ordered ScSe0.2S0.8 (Immm); r²SCAN+SOC; volume 18.2 Å³/atom
CsGeO6Cl (P312), [11-20] axis strained uniaxially by +1.6%; DFT (r2SCAN); energy relative to the unstrained cell 1.631 meV/atom; uniaxial stress, positive in tension 2.432 GPa